Calculated properties

Within r²SCAN, P trapped at a vacancy of Ta in TaN (#187) (nearest neighbors of P: 2 N) is found to have a lowest of the three local vibrational mode energies of P (host atoms fixed) of 22 meV, an intermediate ħω of the three localized P modes in a rigid host lattice of 31 meV and a highest vibrational mode energy ħω of P (host atoms fixed) of 37 meV.
Within r²SCAN, interstitial P diffusion in RhSi (#62) (kick-out ground state P_Si, highest-energy saddle point along [010], nearest neighbours of P: 6 Rh, 4 Si, Si host atoms displaced from lattice positions) is found to have a lower vibrational energy ħω of P perpendicular to the migration path (host atoms fixed) of 43 meV and a higher vibrational energy ħω of P perpendicular to the migration path (host atoms fixed) of 47 meV.